Calculated properties

Task: estimate the revTPSS result for cubic SrCu<sub>3</sub>Ge<sub>4</sub>O<sub>12</sub> [#204].
Answer: net magnetic moment μ 0.15 μB/atom

Q: What does r²SCAN give for monoclinic Mn<sub>3</sub>Cu<sub>5</sub> [#10] (using the Mn<sub>3</sub>Pd<sub>5</sub> cell parameters)?
A: The net magnetic moment μ is 0.00 μB/atom.

Q: What does r²SCAN give for orthorhombic MgNiGaO<sub>4</sub> [#74] (+1% isotropic strain within the (100) plane)?
A: The net magnetic moment μ is 0.14 μB/atom.

Task: estimate the r²SCAN result for Mn2Ag2AsS6 [C2/m] (C2/m order with 56% unlike pairs) (remark: doubtful: the cells may differ in a second way, such as a distortion that only some of them made, so their differences needn't come from the stated change).
Answer: net magnetic moment μ 0.64 μB/atom

Q: What does HSE give for cubic Ba<sub>2</sub>CoOsO<sub>6</sub> [#225]?
A: The net magnetic moment μ is 0.50 μB/atom.

Q: What does HSE give for cubic Cs<sub>2</sub>CrBr<sub>6</sub> [#225] (uniaxial [110] strain of +1%)?
A: The net magnetic moment μ is 0.22 μB/atom.

Task: estimate the DFT-LDA result for NpAsS [P4/nmm].
Answer: net magnetic moment μ 1.17 μB/atom

Q: What does r²SCAN give for rhombohedral CoAgCu<sub>3</sub> [#160] (-3% isotropic strain within the (0001) plane)?
A: The net magnetic moment μ is 0.36 μB/atom.

Q: What does r²SCAN give for β-nickelous oxalate?
A: The net magnetic moment μ is 0.00 μB/atom.

Task: estimate the r²SCAN result for U3O8 [Cmmm] (started as C222).
Answer: net magnetic moment μ 0.18 μB/atom

Task: estimate the BEEF-vdW result for tetragonal Sr<sub>4</sub>CuO<sub>5</sub> [#87].
Answer: net magnetic moment μ 0.10 μB/atom

Q: What does HISS give for cubic Ru<sub>11</sub>Si<sub>5</sub> [#221] (remark: doubtful: the cell isn't fully relaxed)?
A: The net magnetic moment μ is 0.37 μB/atom.